DFT results

| Formula | System | Functional | Remark | Result |
|---|---|---|---|---|
| Si | (Pt$_{Si}$–Li$_{i}$) defect complex, spin state with total moment 0 μB for defect charge +1 and 1 μB for defect charge 0 | DD-r2SCAN | the spin is unsure; such barriers missed their lab check, and real ones can be far lower | Marcus activation energy for electron capture by the defect in charge state +1 0.88 eV; Marcus barrier for hole capture in charge state 0 0.39 eV |
| AlN | Pd$_{Al}$ defect, spin state with total moment 3 μB for defect charge 0 and 2 μB for defect charge -1 | DD-r2SCAN | such barriers missed their lab check, and real ones can be far lower | Marcus barrier for hole capture in charge state -1 2.35 eV |